Calculated properties

r2SCAN meta-GGA gives a vanadium-for-Ti substitution in triclinic Hf3N6Ti2Zr in No. 2 (sublattice concentration 1/4) (remark: doubtful) a total magnetic moment per cell of 1.317 μ_B.